DFT results

r²SCAN predicts that orthorhombic WOsPt intermetallic [Ama2, no. 40] has a volume of 14.9 A^3/atom.
HSE predicts that GaGe2Br4F3 [P-6m2] has a calculated band gap of 0.42 eV.
r²SCAN predicts that CeCo6Ni6B6 [R-3m] has a volume of 10.0 A^3/atom.
HSE06+D3 gives monoclinic Al(NH$_{3}$)$_{2}$Br$_{3}$ [C2/m, no. 12] an E$_{f}$ of -0.80 eV/atom.
r2SCAN, averaged at 300 K gives monoclinic Te$_{2}$S [C2, no. 5] a direction-averaged hole mass of 0.40 m₀.
r²SCAN gives rhombohedral BeB$_{2}$N$_{2}$ [R$\bar{3}$m, no. 166] an E$_{f}$ of -0.53 eV/atom.
r²SCAN gives trigonal strontium zinc arsenide (SrZn$_{2}$As$_{2}$) [P$\bar{3}$m1, no. 164] a mass density of 5.47 g/cm^3, an energy above the convex hull of competing phases of -91 meV atom⁻¹ and an E$_{coh}$ of 2.91 eV/atom.
HSE predicts that cubic cesium zinc fluoride (CsZnF$_{3}$) [Pm$\bar{3}$m, no. 221] has a calculated lowest direct bandgap of 6.71 eV.
r²SCAN gives monoclinic actinium tantalum oxide (AcTaO$_{4}$) [C2/c, no. 15] a shear elastic modulus of 45 GPa and an E of 118 GPa.
an optimally tuned hybrid (PBE-based) gives RbHgScSe3 [Cmcm] a tuned percentage of short-range HF exchange of 28.2 % and a Wannier function spread (tuning orbital) of 6.18 Å².
at 0 K, r2SCAN gives Ba2HgZnS4 [P21] a maximum clamped Pockels coefficient r^S of 2.07 pm/V, a max. n³r^S of 32.1 pm/V and a largest clamped electro-optic figure of merit n³r/ε with ε along the field of 1.36 pm/V.
HSE predicts that trigonal Li$_{8}$GeO$_{6}$ [P31m, no. 157] has a calculated lowest direct bandgap of 5.38 eV and a mass density of 2.74 g/cm^3.
r2SCAN, averaged at 300 K predicts that orthorhombic platinum tin sulfide (PtSnS) [Pca2$_{1}$, no. 29] has a direction-averaged hole mass of 0.50 m₀.
r2SCAN+D4 predicts that trigonal zirconium tungsten molybdenum oxide (ZrWMoO$_{8}$) [P3m1, no. 156] has a mass density of 4.67 g/cm^3 and an energy above the convex hull of competing phases of 40 meV atom⁻¹.
r²SCAN predicts that tetragonal bismuth gallium oxide (BiGaO$_{3}$) [P4mm, no. 99] has a mass density of 8.43 g/cm^3, an energy above the convex hull of competing phases of 32 meV atom⁻¹ and an E$_{coh}$ of 4.36 eV/atom.
r2SCAN+rVV10 gives trigonal Cs$_{3}$BaSbTe [P3m1, no. 156] a magnetic moment per atom of 0.00 μB/atom.
r²SCAN gives trigonal nickel hafnium selenide (NiHfSe$_{2}$) [P3m1, no. 156] an E$_{f}$ of -1.04 eV/atom.
HSE gives cubic tantalum ruthenium antimonide (TaRuSb) [F$\bar{4}$3m, no. 216] a calculated band gap of 1.30 eV.
linear response in PBEsol predicts that tetragonal PtTl$_{2}$ intermetallic [I4/mcm, no. 140] has an electron-phonon mass enhancement parameter λ of 0.61.
r2SCAN+rVV10 predicts that trigonal indium niobium telluride (InNb$_{6}$Te$_{8}$) [P$\bar{3}$, no. 147] has an E$_{f}$ of -0.52 eV/atom.
r²SCAN predicts that BrF3 [Cmc21] has an E$_{f}$ of -0.92 eV/atom.
HSE predicts that Cu2Hg2AsI3 [P-4m2] has a calculated lowest direct bandgap of 0.91 eV, a mass density of 6.44 g/cm^3 and an energy above the convex hull of competing phases of 41 meV atom⁻¹.
rev-vdW-DF2 predicts that rhombohedral Bi$_{2}$Po$_{2}$Te [R$\bar{3}$m, no. 166] has a magnetic moment per atom of 0.00 μB/atom.
r2SCAN+rVV10 gives ScTa2NSe5 [P-1] a magnetic moment per atom of 0.00 μB/atom.